Simulation summary

When a Zn atom (bonded to 4 O; 3.33 Å from the defect) at an O vacancy holding one H (charge +1; as H on metal; the missing O was bonded to 2 In and 1 Zn; nearest metals Zn at 2.0 Å, In at 2.1 Å, In at 2.5 Å, Zn at 2.8 Å and Zn at 3.2 Å) in amorphous In-Zn oxide (In:Zn = 1:5) is calculated with r²SCAN (remark: such values missed their lab check; a learned potential made the glass), the ⁶⁷Zn quadrupole coupling C_Q (eQV_zz/h) is 17.1 MHz and the η (EFG) is 0.82.